crystal; symmetry; case; method; distance from Au to its nearest atom (at the core, charge 0) [Å]; Löwdin charge of Au (at the core, charge 0) [e]; Hirshfeld moment of Au (at the core, charge 0) [μB]; distance of its best site from the core's centre (charge 0) [Å]; excess Voronoi volume of its best site in the clean core (charge 0) [%]
Si; Fd-3m; Au on Si's site at the perfect screw dislocation, Burgers vector 1/2⟨110⟩, line along ⟨110⟩, core structure: glide set, reconstructed with a double period, one defect per 15.4 Å of line; r2SCAN meta-GGA; 2.42; 0.66; 0.12; 2.8; 4.8